Calculated properties

crystal & system & theory & remark & surface density of contacts between the film's Al and the electrode's Pt [per nm²] & minimum d(Al–Pt) across the interface (film Al, electrode Pt) [Å] & average Al–Pt contact length (Al in the film, Pt in the electrode) [Å] \\
\hline
(0001)-oriented wurtzite Al$_{0.67}$Sc$_{0.33}$N between shorted (111)-oriented platinum electrodes & 8 cation planes thick, ordered alloy with zigzag chains of the rarer cation, fcc Pt strained to fit the film, abrupt single-domain model, with Mo in place of the metal of the electrode's first plane at its top interface, polarized toward the top interface, at the interface that the polarization points away from & r2SCAN+rVV10 & not checked against measurements; an electrode reconstructed & 21.7 & 3.01 & 3.04 \\